Crystal	Symmetry	Functional	Cell efficiency under the laser at 450 nm [%]
Er2O2S	P-3m1	a photovoltaic cell's simulation (drift-diffusion, with HSE06's gap and AMSET on r²SCAN's bands)	0.00
ErBO3	C2/c	a photovoltaic cell's simulation (drift-diffusion, with HSE06's gap and AMSET on r²SCAN's bands)	0.00